Crystal	Space group	Theory	Remark	E_form [eV per atom]
Ti4Si2CN	#164	r2SCAN-L	-	-1.03
Mg3HgTe4	Pm	TM	doubtful: it includes the strain energy of another functional's geometry	-0.64
TiRuAs	#189	r2SCAN meta-GGA	-	-0.79
RbLi2Sb	R-3m	MACE-MPA-0+D3(BJ) (machine-learned potential)	-	-0.56
Hf3VC4	I4/mmm	r2SCAN meta-GGA	-	-0.89
In5GaAs4Sb2	C222	MACE-MPA-0+D3(BJ) (machine-learned potential)	-	-0.13
BePb2S3	#71	PET-OMat-S (machine-learned potential)	-	-0.38
Ga4AlSb3As2	#44	r2SCAN meta-GGA	-	-0.30